Computed values

With HSE06+D3, we obtain for tetradymite (Bi2Te2S) (space group R-3m) (shear strain of +2.25% between the [1-100] and [0001] directions) a mean nearest-neighbour distance of 3.001 Å, a smallest first-neighbour distance of tellurium of 3.014 Å and a longest Te–X distance (X = first-shell neighbor) of 3.019 Å.

Calculations on SnGe4S3Te2 (space group R3m) ((0001) biaxial strain, ε∥ = +2.4%, ε⊥ = 0) with DFT-r2SCAN yield a mean nearest-neighbour distance of 2.706 Å, a smallest first-neighbour distance of sulfur of 2.603 Å and a longest S–X distance (X = first-shell neighbor) of 3.190 Å.

Calculations on La2CdPtO6 (space group R-3) (+2.4% uniaxial deformation along [1-100], cell otherwise fixed) with DFT-HSE06 yield a mean nearest-neighbour distance of 2.119 Å, a smallest first-neighbour distance of lanthanum of 2.372 Å and a longest La–X distance (X = first-shell neighbor) of 2.636 Å.

With DFT-r2SCAN, we obtain for ZrSiS (space group P4/nmm) (-3% biaxial strain in the (110) plane, other dimensions held) a mean nearest-neighbour distance of 2.534 Å, a smallest first-neighbour distance of silicon of 2.439 Å and a longest Si–X distance (X = first-shell neighbor) of 2.762 Å.

Calculations on 1T-hafnium ditelluride (shear strain of +1.2% between the [11-20] and [0001] directions) with r2SCAN+D3(BJ) yield a mean nearest-neighbour distance of 2.876 Å, a smallest first-neighbour distance of tellurium of 2.876 Å and a longest Te–X distance (X = first-shell neighbor) of 2.879 Å.

With r2SCAN+D3(BJ), we obtain for ReSSe (space group Pm) (using the WSSe cell parameters) a mean nearest-neighbour distance of 2.425 Å and an average Re-site bond length (6 nearest neighbors) of 2.472 Å.

Calculations on LiHg2InSe2S2 (space group P-4) (+2% biaxial strain in the (001) plane, other dimensions held) with DFT-r2SCAN yield a mean nearest-neighbour distance of 2.556 Å, a smallest first-neighbour distance of indium of 2.510 Å and a longest In–X distance (X = first-shell neighbor) of 2.613 Å.

With rev-vdW-DF2, we obtain for Sn2S3Se (space group C2/m) (on the lattice of Zr2S3Se) a mean nearest-neighbour distance of 2.594 Å and an average Sn-site bond length (6 nearest neighbors) of 2.618 Å.

Calculations on MgLa2O4 (space group Cmce) (on the lattice of MgIn2O4) with DFT-HSE06 yield a mean nearest-neighbour distance of 2.030 Å and an average La-site bond length (4 nearest neighbors) of 2.372 Å.

With DFT-PBEsol, we obtain for HgPbSe2 (space group P-4m2) (using the CdHgSe2 cell parameters) a mean nearest-neighbour distance of 2.626 Å and an average Pb-site bond length (4 nearest neighbors) of 2.768 Å.

With r2SCAN+D3(BJ), we obtain for ScSeCl7 (space group P1) (on the lattice of AlSeCl7) a mean nearest-neighbour distance of 2.255 Å and an average Sc-site bond length (4 nearest neighbors) of 2.339 Å.

Calculations on MnAu3Mg (space group P21/m) (on the lattice of MnAu3Al) with DFT-r2SCAN yield a mean nearest-neighbour distance of 2.731 Å and an average Mg-site bond length (12 nearest neighbors) of 2.875 Å.